At the r²SCAN level, BaTi15C12S6 in P-31m shows a formation energy from the elements of -1.2 eV atom⁻¹. At the r²SCAN+U+rVV10 level, Fe2Si4O11 in P-1 shows a shear modulus μ of 33 GPa and a Young's modulus E of 84 GPa. According to r²SCAN+U, a (100) slab of crednerite (CuMnO2) (on: cation) has an adsorption energy for CO bound to a cationic metal or metalloid centre of -0.27 eV, an adsorption energy for H2O bound to a cationic metal or metalloid centre of -0.43 eV and a cation-site adsorption energy of CO relative to that of H2O of 0.16 eV. At the r²SCANh level, Ag48HgS23 in Amm2 shows a volume per atom of 21 Å^3/atom. According to r²SCAN, a (001) slab of Pd3Cu21Ag2Au10 in P4/mmm has an E_surf of 1.0 J/m^2. In experiments on MgSiP2 (I-42d), the band gap is 2.03 eV (chalcopyrite, 298 K, pseudodirect, E perpendicular to c, photoconductivity). According to GW (G0W0@r²SCAN), chalcopyrite MgSiP2 in I-42d (start: r²SCAN) has a calculated band gap of 2.3 eV. According to r²SCAN, a (01-15) slab of Li2MgNi3O8 in R-3m (nonmagnetic calculation) (remark: may be polar) has an E_surf of 1.5 J/m^2. At the r²SCAN level, Ni3Ir in Pm-3m shows a magnetic moment of 0.8 μ_B/atom. According to r²SCAN, ZrTaIr2GeSb in P-4m2 has a formation energy from the elements of -0.9 eV atom⁻¹. At the vdW-DF-cx level, Ga3W2Se7 in P-6 shows a density ρ of 6.68 g/cm3 and a decomposition energy ΔEd (compound minus competing phases) of 14 meV per atom. According to r²SCAN+rVV10, LiTiIrSn in F-43m has a shear modulus μ of 76.5 GPa and a Young's modulus E of 198 GPa. According to HSE06, Zr2SnO6 in P42/mnm has a calculated band gap of 4.4 eV. At the r²SCAN+rVV10, without spin-orbit coupling, over all directions level, Ga2S3 in Imm2 shows a me* of 0.49 m_e. At the r²SCAN level, Ba5SrMg2Si4O16 in C2 shows a volume per atom of 14 Å^3/atom. At the r²SCAN level, a (01-13) slab of Mg3TeSe2 in P-3m1 shows an E_surf of 0.4 J/m^2. At the r²SCAN level, Rb3Ta2As4O12I in R-3 shows a volume per atom of 19 Å^3/atom. At the r²SCAN+rVV10 level, Mg3HfBe2B26 in P-1 shows a bulk modulus K of 189 GPa. According to HSE06+D3, TlBi5B10O24 in Pm has a calculated Eg^dir of 3.23 eV, a calculated band gap with SOC of 3.17 eV, a density ρ of 6.33 g/cm3 and a decomposition energy ΔEd (compound minus competing phases) of 39 meV per atom. At the r²SCAN level, WB2O6 in P2/c shows a bulk modulus K of 40 GPa. According to r²SCAN, ScTi3C3N in R3m has a bulk modulus K of 246 GPa. At the r²SCAN level, Nb32Ge15C in Cm shows a volume per atom of 17 Å^3/atom. At the r²SCAN+rVV10 level, a (10-13) slab of CoSn-type PtTl shows a vacuum work function of 4.3 eV. According to PBEsol, ZrVSi in P4/nmm has a shear modulus μ of 57 GPa and a Young's modulus E of 152 GPa. According to r²SCAN+D4, AlMo3Si2ON8H3 in Cm has a density ρ of 4.89 g/cm3. According to HSE06, CaTe2O7 in Imma has a calculated Eg^dir of 2.87 eV. At the HSE06 level, Al12O17 in P63mc shows a calculated band gap of 4.0 eV. At the r²SCAN level, a (001) slab of Ca2BeZn3P4 in C2/m shows an E_surf of 0.6 J/m^2. At the r²SCAN level, Ba3MoN4 in Pbca shows a shear modulus μ of 22 GPa and a Young's modulus E of 56 GPa. According to r²SCAN, a (0001) slab of Ba7I2F12 in P-3m1 has an E_surf of 0.0 J/m^2. At the r²SCAN+rVV10 level, NaAgAl2O4 in Pc shows a volume per atom of 12 Å^3/atom. At the r²SCAN+rVV10 level, CsLiAl2Te2S2 in C2/m shows a magnetic moment of 0.0 μ_B/atom. According to r²SCAN, quasi-harmonic to first order, Mg6CoO7 in R-3 has a mean linear thermal expansion coefficient at 300 K from r2SCAN of 10.7 10⁻⁶/K, an average linear thermal expansion coefficient from 300 to 1000 K calculated with r2SCAN of 12.8 10⁻⁶/K, a Grüneisen γ (300 K, r²SCAN) of 1.58 and a r2SCAN thermal pressure coefficient at 300 K of 5.28 MPa/K.